Calculated properties

| crystal | symmetry | system | theory | remark | result |
|---|---|---|---|---|---|
| (110)-oriented Au2AgAl surface | #123 | 6.6 Å film | SOGGA | - | computed energy band gap 0.00 eV |
| MnNi5 | - | slab model of the (10-10) surface, about 7 Å thick ({11-20} on the underlying hexagonal axes) | MS-B86bl | - | total magnetic moment per atom 1.20 Bohr magnetons per atom |
| Al3PAs2 | #44 | - | WC | - | E_f -0.51 eV/atom |
| Rb2BaO2 | C2/m | N substituting for O, 1 in 14 | PBEsol | doubtful: the moment doesn't fit the electron count, so bands are partly filled on this k-mesh | computed E_gap (HOMO-LUMO) 0.000 eV |